Simulation summary

| Compound | Space group | Method | Reduction in band dispersion at E_F by G₀W₀ corrections to r²SCAN [%] | G0W0 occupied bandwidth (r2SCAN starting point) [eV] | G0W0 quasiparticle weight at the Fermi level (r2SCAN starting point) |
|---|---|---|---|---|---|
| AsTeSe4 | C2/m | G0W0@r2SCAN | 0.00 | 6.31 | 0.69 |